Simulation summary

Mo single atom on pristine InSe monolayer, free-standing, at the relaxed adatom position / r2SCAN+rVV10 (remark: this method missed its lab check) / magnitude of z relative to the sheet midplane: 4.36 Å
amorphous InGaZnO4 with a low mass density of 5.53 g cm⁻³, Ga atom (bonded to 4 O; 2.67 Å from the defect) at interstitial H (charge -1; as a hydroxyl; nearest metals Ga at 2.4 Å, Zn at 2.5 Å, Ga at 2.7 Å, In at 2.9 Å and Zn at 3.0 Å) / LAK on r2SCAN geometries (remark: such values missed their lab check; a learned potential made the glass; metals trap two of the electrons, and in HSE06 such forms are almost never as stable as charge +1; includes a lasting rearrangement of the glass) / ⁷¹Ga C_Q: -16.4 MHz
ZrF3⁻ formation through loss of neutral OH in DEA to gaseous ZrF3(OH) / CCSD(T)//ωB97X-D3(BJ) (remark: not checked against measurements) / thermodynamic threshold energy at 0 K: 4.47 eV
clean Ru(0001) surface, inhibitor layer of dichlorodimethylsilane (bound by SiMe2Cl2 → SiC2H5Cl2* + ½ H2), slab cell with a surface area of 1.57 nm² / RPBE//r2SCAN+rVV10 (remark: r2SCAN+rVV10 missed its lab check on layers' densities and losses) / reaction energy per added molecule from 0 to 0.6 per nm²: 0.83 eV